Q: What does HSE06+D3 give for C28H2O2N28S12 (space group P-1)?
A: The net magnetic moment μ is 0.00 μB per atom.

Q: What does r2SCAN meta-GGA give for a Cu2Fe3CrO8(110) slab (space group P222_1)?
A: The E_vac − E_VBM is 5.33 eV.

Task: estimate the r2SCAN meta-GGA result for CaLa2IrO6 (space group C2/m).
Answer: net magnetic moment μ 0.00 μB per atom

Q: What does r²SCAN+rVV10 give for AlSn2Se5F (space group Cmmm) (remark: the magnetic order is undecided)?
A: The maximum on-site magnetic moment is 0.10 Bohr magnetons, the magnetization is 0.01 T, the unsigned degree of spin polarisation at EF is 3 % and the energy of the lowest non-ferromagnetic order relative to the ferromagnetic state is 1 meV per magnetic atom.